{"formula": "La6AuAg2", "sg": "P-3m1, no. 164", "xc": "PET-OMAD-S (machine-learned potential)", "formation energy [eV/atom]": -0.4}